Simulation summary

| Compound | System | Method | Remark | Adsorption energy E_ads of the reactant (negative = exothermic) [eV] | Final-state energy with the by-product desorbed, referenced to the isolated reactants [eV] | ΔE (separated reactants → adsorbed products, before desorption) [eV] | Volatile by-product desorption energy [eV] |
|---|---|---|---|---|---|---|---|
| 2×1-reconstructed silicon (100) surface with each dimer capped by one OH and one H, every OH at the same end along the row | reaction O-H* + AlMe3 → O-AlMe2* + CH4 (first ligand exchange), A_cell = 1.18 nm² | HSE06-D3(BJ)//r2SCAN+rVV10 with a CCSD(T) cluster correction | not checked against measurements | -1.33 | -2.51 | -2.67 | 0.17 |